Computed values

- non-crystalline In-Ga oxide of metal composition In:Ga = 2:1, In atom (neighbours O at 2.12, 2.18, 2.26, 2.27, 2.31 and 2.37 Å; nearest metal In at 3.26 Å; 5.87 Å from the defect) at an O vacancy holding one H (charge 0; as H on metal; the missing O was bonded to 2 In and 1 Ga; nearest metals Ga at 1.9 Å, In at 2.2 Å, In at 2.3 Å, In at 3.4 Å and In at 3.5 Å): HSE06 on r²SCAN geometries (remark: a learned potential made the glass; this form is never the stable one in HSE06) l = 0 component of the spin population in the atom's PAW augmentation sphere 0.002 electrons, p spin population ρp inside the atom's PAW sphere 0.001 electrons, spin-up minus spin-down d occupation in the atom's PAW sphere 0.000 electrons
- 2×1-reconstructed Si(100) with both atoms of each dimer terminated by one H apiece, reaction Si-H* + AsH3 → Si-AsH2* + H2, 10 Pa gas pressure, 1.18 nm² cell: transition-state theory on ωB97M-V//r²SCAN+rVV10 (remark: r2SCAN+rVV10 missed its lab check on sticking probabilities; with estimated vibrations) common logarithm of the net per-site reaction rate in s⁻¹ at 150 °C, competition from other reactions ignored -24.3, common logarithm of the net per-site reaction rate in s⁻¹ at 250 °C, competition from other reactions ignored -19.4, common logarithm of the net per-site reaction rate in s⁻¹ at 350 °C, competition from other reactions ignored -16.0, common logarithm of the net per-site reaction rate in s⁻¹ at 450 °C, competition from other reactions ignored -13.5
- amorphous In-Ga-Zn oxide (In:Ga:Zn = 4:1:1), In atom (neighbours O at 2.05, 2.07, 2.12 and 2.26 Å; nearest metal Ga at 3.07 Å; 2.07 Å from the defect) at an O vacancy (charge +1; the missing O was bonded to 4 In; nearest metals In at 1.8 Å, In at 2.1 Å, In at 2.2 Å, In at 2.6 Å and In at 3.6 Å): DFT-r2SCAN (remark: not checked against measurements; a learned potential made the glass; this method's Ga and In couplings were 30 to 70% too small in two measured radicals; the isotropic part lacks core polarization; this form is never the stable one in HSE06) isotropic hyperfine interaction with the indium-115 nucleus 657 MHz, principal ¹¹⁵In hyperfine coupling constant of least magnitude 619 MHz, principal ¹¹⁵In hyperfine coupling constant of intermediate magnitude 621 MHz, largest-magnitude principal value of the ¹¹⁵In hyperfine tensor 730 MHz
- fourth intermediate in the aqueous cleavage of the Si-N bond of Si(NH2)2-NH in the ring Si(NH2)2NH(SiH2NH) (a cluster model of silicon nitride) by water (helped by H3PO4), 3 further explicit waters, etchant at 1 mol/L, associative path; at this point: adduct: B3LYP-D4/C-PCM distance between the central Si and the leaving N 2.031 angstrom